| crystal | method | remark | energy at the most stable site relative to an adatom on the pristine sheet [eV] |
|---|---|---|---|
| Pt single atom on free-standing 1H-phase MoS₂ monolayer with one Re dopant occupying one Mo site | RPBE on r²SCAN+rVV10 geometries | the same calculation in r2SCAN+rVV10 missed its lab check; a lower state that displaces an atom of the sheet isn't counted | -0.20 |